[HSE06 ΔSCF on r²SCAN geometries] monoclinic ZrO2 [P21/c], S on O's site, charge 0, on the O site with 3 Zr at 2.05 to 2.16 Å, atom: Zr with 6 O at 2.05 to 2.35 Å and 1 S at 2.40 Å, 2.4 Å from the defect (remark: such values missed their lab check, which had only other elements): ΔBE(Zr 3d) vs. defect-free bulk = -0.37 eV